| compound | case | functional | remark | ⟨q_Bader⟩ after modification, surface Al coordinated by 1 added Cl [e] |
|---|---|---|---|---|
| Cl-covered RuAl(110) at a coverage of 16.0 Cl atoms/nm², starting from the clean surface | periodic surface cell, 1.00 nm² in area | r²SCAN+rVV10 | a rebuilt layer, which a real surface needn't reach; r2SCAN+rVV10's magnetism here may be an artefact | 1.93 |